Calculated properties

At the r²SCAN+rVV10//rev-vdW-DF2 level, the elementary step CH₂NH* → CH₂* + NH* on Al-terminated γ-phase TiAl(110) (remark: not checked against measurements; the slab's lower magnetic state isn't used) shows a ΔEr (each adsorbed species calculated separately) of -1.47 eV.
According to rev-vdW-DF2, the reaction SiCl2I* → SiCl2* + I* on Si-terminated C54-TiSi2(111) (remark: not checked against measurements) has a ΔEr (each adsorbed species calculated separately) of -0.16 eV.
According to RPBE//rev-vdW-DF2, the surface reaction CHCO_ads → CHC_ads + O_ads on single-crystal Ru(101̄5) (remark: not checked against measurements) has a ΔEr (each adsorbed species calculated separately) of -1.25 eV.
According to rev-vdW-DF2 on r²SCAN+rVV10 geometries, the reaction Si-H + HF → Si-F + H2 of one molecule with one Si-H bond in hydrogenated silicon-rich silicon nitride (SRN, a-SiN:H, H atomic fraction 13%) represented by Si₅₂N₅₆H₁₆ (at one 1.49 Å bond picked for a low transition state, with the attacked Si bonded to 1 H, 2 N and 1 Si, and the leaving H to 1 Si) (remark: the same calculation in r2SCAN+rVV10 missed its lab check on reaction energies; the glass is a bond-switching model) has an E_products − E_reactants (free molecule and empty glass as reactants, byproduct removed to the gas phase) of -1.40 eV.
At the r²SCAN+rVV10//rev-vdW-DF2 level, SiCl* + * → Cl* + Si* on Cu(111), with * a surface site (remark: not checked against measurements) shows a ΔEr (each adsorbed species calculated separately) of 0.13 eV.
According to RPBE//r²SCAN+rVV10, the reaction O-H* + O-Hf(OMe)3* → (O)2Hf(OMe)2* + MeOH (later ligand exchange; following O-H* + Hf(OMe)4 → O-Hf(OMe)3* + MeOH; the grafted Hf is bonded to one O and two OH of the surface) on amorphous SiO₂ with 4.1 OH/nm² (surface cell area 1.45 nm²) (remark: not checked against measurements; one patch of a glass that a learned potential made) has a reaction energy including product desorption of 0.29 eV, an energy of reaction to the adsorbed products (desorption not included) of 0.13 eV and an energy cost of desorbing the gaseous product from the surface of 0.16 eV.
According to rev-vdW-DF2, the reaction Mo(C2H5)F4* + H* → MoF4* + C2H6* on Mo(110) (remark: this method puts whole depositions too far uphill) has a ΔEr (each adsorbed species calculated separately) of 0.01 eV.
At the RPBE//rev-vdW-DF2 level, the reaction (MeCp)* → cyclo[C(CH2)CHCHCHCH]* + H* on Rh(111) (remark: not checked against measurements) shows a ΔEr (each adsorbed species calculated separately) of -0.21 eV.
According to r²SCAN+rVV10//rev-vdW-DF2, the dissociation of adsorbed Si₂H₆ into adsorbed SiH₃SiH₂ and H on Mo/Si-terminated tetragonal MoSi₂(110) (remark: not checked against measurements; an adsorbate has partly split) has a ΔEr (each adsorbed species calculated separately) of -0.34 eV.
At the rev-vdW-DF2 level, the loss of one H atom from adsorbed CHC to the Al/Ni-terminated NiAl(110) surface, leaving C2* and H* (remark: not checked against measurements) shows a ΔEr (each adsorbed species calculated separately) of 0.31 eV.
According to r²SCAN+rVV10//rev-vdW-DF2, cyclo[CCCH(O)CHCH]* → CCHCHCH(C)O* on Ir(211) (remark: not checked against measurements) has a ΔEr (each adsorbed species calculated separately) of -0.75 eV.
According to ωB97M-V//r²SCAN+rVV10, the ligand transfer F* + AlCl(CH3)2 → Cl* + AlF(CH3)2, which hands Cl to a top Al atom (originally bonded to 3 O and 3 F; already with 2 Cl in place of as many F) on surface-fluorinated α-Al₂O₃(0001), 15.3 F nm⁻² (surface unit cell of 1.37 nm²) (remark: not checked against measurements; a surface atom is also pulled from its site) has an energy of the adsorbed products relative to the separated reactants, before desorption of 0.15 eV.
According to r²SCAN+rVV10, the etch step CCl4(g) → CCl (on 4 Ti) + 3 Cl (each on 3 Ti) (CCl4 breaking its C-Cl bond) on bare Ti(0001) surface (surface unit cell of 1.19 nm²) (remark: not checked against measurements; r2SCAN+rVV10's magnetism here may be an artefact) has a reaction energy referenced to the separated reactants of -11.77 eV.
According to rev-vdW-DF2, SiCl₂N(CH₃)₂* -> SiClN(CH₃)₂* + Cl* on PtSi(011) with Si termination, in the b < a < c setting (remark: not checked against measurements) has a ΔEr (each adsorbed species calculated separately) of -0.39 eV.
At the rev-vdW-DF2 level, the reaction CH2NH* → CH2* + NH* on Al/Ir-terminated IrAl(110) (remark: not checked against measurements) shows a ΔEr (each adsorbed species calculated separately) of 0.13 eV.
At the RPBE//rev-vdW-DF2 level, the surface reaction SiF₃CH₃_ads → SiF₂CH₃_ads + F_ads on single-crystal W(110) (remark: not checked against measurements) shows a ΔEr (each adsorbed species calculated separately) of -0.24 eV.
According to rev-vdW-DF2, the reaction SiOC(CH3)(CHC(CH3)(O))* → acac* + Si* on Si-terminated MnP-type RhSi(011) (axes b < a < c) (acac: acetylacetonate) (remark: not checked against measurements) has a ΔEr (each adsorbed species calculated separately) of 0.14 eV.
According to HSE06-D3(BJ)//r²SCAN+rVV10, the reaction [C4H12NSi]* + Ru(tmm)(CO)3 → [C4H12NSi]Ru(tmm)(CO)2* + CO (Ru(tmm)(CO)3 = tricarbonyl(trimethylenemethane)ruthenium) at a full inhibitor layer of bis(dimethylamino)dimethylsilane (bound by SiMe2(NMe2)2 + H* → SiC4H12N* + C2H7N; 2.0 per nm²), less one molecule per cell, on β-Si₃N₄(0001) surface with OH and NH densities of 6.0 and 6.0 nm⁻², respectively (1.50 nm² surface unit cell) (remark: not checked against measurements; the slab has a lower form) has a reaction energy to the adsorbed products, relative to the separated reactants of 0.98 eV and a net reaction energy with reactants and products at infinite separation of 0.99 eV.
According to HSE06-D3(BJ)//r²SCAN+rVV10, the etch step F2(g) → F (on the site's neighbour Ge and a further Ge) + F (on the site's own Ge), with the surface's Ge-Ge parted (the first reaction of F2 near the Ge-Ge back bond of (*Ge)3GeF) on (111)-oriented germanium in which every top surface atom carries one H atom (1.25 nm² supercell) (remark: not checked against measurements) has a ΔE_rxn from isolated reactants to product of -4.30 eV.
At the r²SCAN+rVV10 level, the reaction Si(nBu)(OH)3 → C4H11O3Si* + H* (by O-H scission; Si(nBu)(OH)3 = butyltrihydroxysilane) on amorphous HfO2 with 6.7 OH per nm² (1.19 nm² cell) (remark: not checked against measurements; one patch of a glass that a learned potential made; other bonds change too; the product is barely a minimum) shows a reaction energy to the adsorbed products, relative to the separated reactants of -1.72 eV.
At the rev-vdW-DF2 level, SiClOCH(CH₂N(CH₃)₂)(CH₃)* + Cl* formation from SiCl₂OCH(CH₂N(CH₃)₂)(CH₃)* on (111)-oriented, Ni/Si-terminated NiSi (remark: not checked against measurements) shows a ΔEr (each adsorbed species calculated separately) of -0.58 eV.
At the r²SCAN+rVV10//rev-vdW-DF2 level, SiH₂Cl₂* -> SiH₂Cl* + Cl* on IrSi(011) with Si termination, in the b < a < c setting (remark: not checked against measurements) shows a ΔEr (each adsorbed species calculated separately) of -2.05 eV.
At the rev-vdW-DF2 level, the reaction CH3NH2* → CH3NH* + H* on Si-terminated CoSi2(111) (remark: not checked against measurements) shows a ΔEr (each adsorbed species calculated separately) of -0.25 eV.
According to HSE06-D3(BJ)//r²SCAN+rVV10, the reaction MoCl5 → MoCl4* + Cl* at a full inhibitor layer of butylphosphonic acid (bound by BuPO3H2 + OH* → PC4H10O3* + H2O; 3.4 per nm²), less one molecule per cell, on amorphous TiO₂ with 4.1 OH/nm² (1.46 nm² surface unit cell) (remark: not checked against measurements; one patch of a glass that a learned potential made; the reference layer relaxed to a lower form) has a reaction energy to the adsorbed products, relative to the separated reactants of -0.98 eV.
According to HSE06-D3(BJ)//r²SCAN+rVV10, the reaction SiH4(g) + Cl* → SiH3* + HCl(g) (exchange with a surface group; the two bonds swap partners) at a surface Si atom on Cl-covered Si(001)-2×1 (2.36 nm² cell) (remark: not checked against measurements; other bonds change too) has a net reaction energy including product desorption, from separated reactants to separated products of 0.46 eV and an E(adsorbed products) − E(separated reactants), before desorption of 0.57 eV.
According to RPBE//r²SCAN+rVV10, the etch step *CoI + *I → CoI2(g) (the Co is an adatom, and takes I from the terrace) on Co(0001) with 4.8 I per nm² on its terrace (0.84 nm² cell) (remark: not checked against measurements; another form of the site takes a further ligand with no barrier) has a reaction energy to the adsorbed product in its lowest form found of -0.41 eV.
At the RPBE//rev-vdW-DF2 level, the dissociation of adsorbed CH₂N into adsorbed CH₂ and adsorbed N on the N-terminated (101̄1) surface of ε-TaN (remark: not checked against measurements) shows a ΔEr (each adsorbed species calculated separately) of -0.59 eV.
According to optB88-vdW//rev-vdW-DF2, the reaction Cu(Cp)* → Cu(cyclo[CCHCHCHCH])* + H* on Al-terminated θ-CuAl2(001) (remark: this method puts whole depositions too far uphill) has a ΔEr (each adsorbed species calculated separately) of 0.07 eV.
At the RPBE//rev-vdW-DF2 level, Ta(C₂H₄)Br₄* → TaBr₄* + C₂H₄* on Al-terminated Al₃Ta(110) (remark: this method puts whole depositions too far uphill) shows a ΔEr (each adsorbed species calculated separately) of -0.75 eV.
According to PBE0-D3(BJ) on r²SCAN+rVV10 geometries, the reaction Y-O + H2O → Y-OH + H-O of one molecule with one Y-O bond in amorphous Y2O3 (lowest found in a search over such bonds) (remark: the same calculation in r2SCAN+rVV10 missed its lab check on reaction energies; a learned potential made the glass; the search is unsure in glasses with a metal; the attacked bond doesn't fully break) has an E(product) − E(empty glass) − E(free molecule) of -1.47 eV.
At the RPBE//rev-vdW-DF2 level, splitting of Ti(NH)Cl₃* into TiCl₃* + NH* on the mixed nitrogen/titanium-terminated TiN(100) surface (remark: this method puts whole depositions too far uphill) shows a ΔEr (each adsorbed species calculated separately) of 1.68 eV.
At the optB88-vdW//r²SCAN+rVV10 level, the reaction O-H* + MoCl5 → O-MoCl4* + HCl at a full inhibitor layer of ethanol (bound by EtOH + OH* → C2H5O* + H2O; 4.7 per nm²), less one molecule per cell, on amorphous Ta₂O₅ with 4.7 OH/nm² (1.27 nm² surface unit cell) (remark: not checked against measurements; a surface atom is drawn up, over an unknown barrier; one patch of a glass that a learned potential made; the slab has a lower form) shows a reaction energy to the adsorbed products, relative to the separated reactants of -1.45 eV and a net reaction energy with reactants and products at infinite separation of -1.18 eV.